Calculated properties

According to r2SCAN+rVV10, the reaction MoF6 → MoF5* + F* on aminated monoclinic HfO2(001), with 3.8 bridging NH2 and 3.8 bridging OH per nm² (1.06 nm² cell) (remark: other bonds change too; the slab has a lower form) has a Mo-O distance at the transition state (a bond that the reaction forms) of 1.82 Å, a F-Hf distance at the transition state (a bond that the reaction forms) of 2.50 Å, a Mo-F distance at the transition state (a bond that the reaction breaks) of 2.03 Å, a lower bound on the transition state's imaginary frequency of 70 cm-1 and a zero-point correction to the transition-state energy (relative to the separated reactants) of 0.04 eV.